Calculated properties

B19 WIr (Pmma); WC; density of states within about 0.2 eV of the Fermi level: 0.615 states/eV per atom; mean Fermi velocity: 5.844 10⁵ m/s
Ca2IrCuC (P4/mmm); LDA; density of states within about 0.2 eV of the Fermi level: 0.345 states/eV per atom
Sn3Si7 (R3m), at the lattice parameters of Ge3Si7; LDA; density of states within about 0.2 eV of the Fermi level: 0.107 states/eV per atom
BaZn (Pm-3m); MS1; density of states within about 0.2 eV of the Fermi level: 0.774 states/eV per atom; mean Fermi velocity: 6.139 10⁵ m/s
Sc3C (P63/mcm), on the lattice of Sc3O; LDA; density of states within about 0.2 eV of the Fermi level: 1.528 states/eV per atom
diiron silicide (P-3m1); HSE06 (remark: doubtful: the cells may be in different spin or electronic states, so their differences needn't come from the stated change); density of states within about 0.2 eV of the Fermi level: 0.432 states/eV per atom; spin polarisation near the Fermi level: -50.27 %; largest spin moment on one atom: 3.092 μB
SnIn2S2Te2 (R3m); vdW-DF3-opt2; density of states within about 0.2 eV of the Fermi level: 0.280 states/eV per atom
NiAu (P4/nmm), under an applied pressure of 4 GPa; rMS-RPBEl; density of states within about 0.2 eV of the Fermi level: 0.694 states/eV per atom; mean Fermi velocity: 3.495 10⁵ m/s; spin polarisation near the Fermi level: -56.77 %; largest spin moment on one atom: 0.638 μB
TaRuIrRh (Pmmm), at the lattice parameters of TaRuIrCo; HISS+SOC; density of states within about 0.2 eV of the Fermi level: 0.368 states/eV per atom; mean Fermi velocity: 7.279 10⁵ m/s
InGaSe2 (R-3m); r2SCAN; density of states within about 0.2 eV of the Fermi level: 0.201 states/eV per atom; mean Fermi velocity: 5.728 10⁵ m/s
ZnCd2SSe2 (P3m1); r2SCAN; density of states within about 0.2 eV of the Fermi level: 0.130 states/eV per atom
Nb2WSi6 (C222), at the lattice parameters of V2WSi6; HSE06; density of states within about 0.2 eV of the Fermi level: 0.218 states/eV per atom
TiAgIn (P63/mmc); PBEsol; density of states within about 0.2 eV of the Fermi level: 0.943 states/eV per atom; shear modulus (Hill average): 49.72 GPa; Young's modulus (Hill average): 129.9 GPa; elastic constant C11: 198.9 GPa; elastic constant C12: 100.9 GPa; elastic constant C13: 57.97 GPa
La3YAs4 (Cmmm); optB88-vdW; density of states within about 0.2 eV of the Fermi level: 0.086 states/eV per atom
NiZn8 (I4/mmm); r2SCAN; density of states within about 0.2 eV of the Fermi level: 0.247 states/eV per atom
Cu2In (C2/c), +2.4% (010) biaxial strain; r²SCAN+SOC; density of states within about 0.2 eV of the Fermi level: 0.271 states/eV per atom; energy relative to the unstrained cell: 7.701 meV/atom; mean in-plane stress, positive in tension: 3.227 GPa
aluminium monotelluride (P63/mmc); rev-vdW-DF2; density of states within about 0.2 eV of the Fermi level: 0.304 states/eV per atom; mean Fermi velocity: 8.405 10⁵ m/s; energy relative to the R3m structure: 155.9 meV/atom
VRh (P2/m); HSE06; density of states within about 0.2 eV of the Fermi level: 0.458 states/eV per atom
LaPt2In2B (P4/mmm); SOGGA; density of states within about 0.2 eV of the Fermi level: 0.597 states/eV per atom
HgInPTe (R3m), +1.5% (10-10) biaxial strain; PBEsol; density of states within about 0.2 eV of the Fermi level: 0.040 states/eV per atom; energy relative to the unstrained cell: 3.653 meV/atom; mean in-plane stress, positive in tension: 1.313 GPa
IrB (P-6m2); r2SCAN; density of states within about 0.2 eV of the Fermi level: 0.379 states/eV per atom; mean Fermi velocity: 4.595 10⁵ m/s
dimanganese boride (I4/mcm), +1% (100) biaxial strain; PBEsol; density of states within about 0.2 eV of the Fermi level: 0.839 states/eV per atom; energy relative to the unstrained cell: 3.146 meV/atom; mean in-plane stress, positive in tension: 5.763 GPa
FeCoNi2 (P4/mmm); PBEsol; density of states within about 0.2 eV of the Fermi level: 0.758 states/eV per atom; mean Fermi velocity: 3.288 10⁵ m/s; spin polarisation near the Fermi level: -53.86 %; shear modulus (Hill average): 115.0 GPa; Young's modulus (Hill average): 295.5 GPa; elastic constant C11: 305.7 GPa
ZnNiCu (Imma), at the lattice parameters of MgNiCu; PBEsol; density of states within about 0.2 eV of the Fermi level: 0.678 states/eV per atom; Drude plasma energy (mean over directions): 5.353 eV; resistivity times mean free path, ρλ (mean over directions): 8.245 10⁻¹⁶ Ω m²